Simulation summary

Calculations on C₁₄H₁₅NOS in Pc with r2SCAN+rVV10 yield an elastic tensor component C11 of 38.4 GPa, an elastic tensor component C12 of 13.3 GPa, an elastic tensor component C13 of 8.9 GPa, an elastic tensor component C22 of 15.6 GPa, an elastic tensor component C23 of 7.8 GPa and an elastic tensor component C33 of 16.5 GPa.

With r²SCAN, we obtain for CuMgScSe₃ in P2₁/m an electron band mass of 0.59 m_0.

With r²SCAN, we obtain for NiRu4Al5 in P4/mmm a first-neighbor distance r(Ru–Al) of 2.53 Å and a first-neighbor distance r(Ni–Al) of 2.54 Å.

Calculations on Ca₃Pt₈Ge in R3m with r²SCAN yield an imaginary part of the interband dielectric function at 0.5 eV of 75, an imaginary part of the interband dielectric function at 0.75 eV of 44, an imaginary part of the interband dielectric function at 1 eV of 30, an imaginary part of the interband dielectric function at 1.25 eV of 23, an imaginary part of the interband dielectric function at 1.5 eV of 21 and an imaginary part of the interband dielectric function at 2 eV of 24.

With r²SCAN, we obtain for FeSb₂ in I4/mcm an on-site magnetic moment m_Fe of 2.84 Bohr magnetons and an on-site magnetic moment m_Sb of -0.04 Bohr magnetons.

With r²SCAN, we obtain for EuPdPt in Imma a ΔH_f of -0.91 eV atom⁻¹.

Calculations on SrNi₂Si₂ in Cmcm with r²SCAN yield a Sr 4d projected DOS at the Fermi level (states/eV per Sr atom) of 0.25, a Ni 3d projected DOS at the Fermi level (states/eV per Ni atom) of 0.36 and a Si 3p projected DOS at the Fermi level (states/eV per Si atom) of 0.28.

With r²SCAN, we obtain for K2LaCdF8 in Pmmm an electric field gradient V_zz at K of 2.59 ×10²¹ V/m², an EFG asymmetry parameter η at the K site of 0.69, a magnitude of the K quadrupole coupling constant of 3.78 MHz, a position of the highest-frequency peak in the potassium NQR spectrum of 2.03 MHz, an electric field gradient V_zz at La of 7.42 ×10²¹ V/m² and an EFG asymmetry parameter η at the La site of 0.98.